Simulation summary

We ran HSE12 on Al2In2AsSb3 in C2, no. 5 (remark: doubtful: it includes the strain energy of another functional's geometry) and found that its formation energy referenced to the I-42m phases of In4AsSb3 and Al4AsSb3 is 0.310 meV per atom.

When AlIn3AsSb3 in Cm, no. 8 is calculated with HSE06 (remark: doubtful: it includes the strain energy of another functional's geometry), the formation energy referenced to the I-42m phases of In4AsSb3 and Al4AsSb3 is 2.382 meV per atom.